Computed values

triclinic Ca<sub>5</sub>Ti<sub>2</sub>N<sub>6</sub> (P-1)
functional: r²SCAN
average QTAIM charge of Ca: 1.44 e
average QTAIM charge of Ti: 1.92 e
average QTAIM charge of N: -1.84 e

monoclinic RbNaInCl<sub>3</sub> (P2<sub>1</sub>/m)
functional: r2SCAN+rVV10
average QTAIM charge of Rb: 0.86 e
average QTAIM charge of Na: 0.88 e
average QTAIM charge of In: 0.72 e
average QTAIM charge of Cl: -0.82 e

rhombohedral Ca<sub>3</sub>Rh<sub>2</sub> (R-3)
functional: r²SCAN
average QTAIM charge of Ca: 1.24 e
average QTAIM charge of Rh: -1.87 e

hexagonal Mg<sub>3</sub>CuAl<sub>3</sub>Si<sub>2</sub> (P-62m)
functional: r²SCAN
average QTAIM charge of Mg: 1.61 e
average QTAIM charge of Cu: -2.90 e
average QTAIM charge of Al: 1.23 e
average QTAIM charge of Si: -2.81 e

La5MgGa4 (P4/mmm)
functional: r²SCAN
average QTAIM charge of La: 1.12 e
average QTAIM charge of Mg: -0.48 e
average QTAIM charge of Ga: -1.28 e

orthorhombic Ca<sub>2</sub>PN<sub>3</sub> (Cmce)
functional: r²SCAN
average QTAIM charge of Ca: 1.50 e
average QTAIM charge of P: 3.51 e
average QTAIM charge of N: -2.17 e

SrHI2 (C2/m)
functional: r2SCAN+rVV10
average QTAIM charge of Sr: 1.55 e
average QTAIM charge of H: -0.02 e
average QTAIM charge of I: -0.77 e

Cs₆K₃AlBi₄ (P6₃/mmc, hexagonal)
functional: r2SCAN+rVV10
average QTAIM charge of Cs: 0.65 e
average QTAIM charge of K: 0.71 e
average QTAIM charge of Al: 1.10 e
average QTAIM charge of Bi: -1.78 e

monoclinic Rb<sub>2</sub>Cu<sub>3</sub>NiF<sub>12</sub> (C2)
functional: r2SCAN+U
average QTAIM charge of Rb: 0.94 e
average QTAIM charge of Cu: 1.67 e
average QTAIM charge of Ni: 1.54 e
average QTAIM charge of F: -0.70 e

BaScF5 (Immm)
functional: r²SCAN
average QTAIM charge of Ba: 1.76 e
average QTAIM charge of Sc: 2.26 e
average QTAIM charge of F: -0.80 e

monoclinic Ag<sub>3</sub>MoBr<sub>2</sub>Cl<sub>6</sub> (C2/m)
functional: r2SCAN+U+rVV10
average QTAIM charge of Ag: 0.71 e
average QTAIM charge of Mo: 1.81 e
average QTAIM charge of Br: -0.31 e
average QTAIM charge of Cl: -0.55 e

triclinic C<sub>4</sub>H<sub>18</sub>Cl<sub>2</sub>CuN<sub>10</sub>O<sub>2</sub> (P-1)
functional: r2SCAN+rVV10
average QTAIM charge of Cu: 1.11 e
average QTAIM charge of C: 1.77 e
average QTAIM charge of O: -1.22 e
average QTAIM charge of N: -1.31 e
average QTAIM charge of H: 0.49 e
average QTAIM charge of Cl: -0.77 e

tetragonal ZrPtAg (I4mm)
functional: r²SCAN
average QTAIM charge of Zr: 1.79 e
average QTAIM charge of Pt: -1.34 e
average QTAIM charge of Ag: -0.46 e

tetragonal HfMnNi<sub>6</sub> (P4/mmm)
functional: r²SCAN
average QTAIM charge of Hf: 1.59 e
average QTAIM charge of Mn: 0.69 e
average QTAIM charge of Ni: -0.38 e

orthorhombic Sc<sub>4</sub>GaSnO (Cmcm)
functional: r²SCAN
average QTAIM charge of Sc: 1.47 e
average QTAIM charge of Ga: -2.19 e
average QTAIM charge of Sn: -2.17 e
average QTAIM charge of O: -1.53 e

monoclinic Na<sub>2</sub>PuS<sub>3</sub> (C2/m)
functional: r²SCAN
average QTAIM charge of Na: 0.87 e
average QTAIM charge of Pu: 1.98 e
average QTAIM charge of S: -1.24 e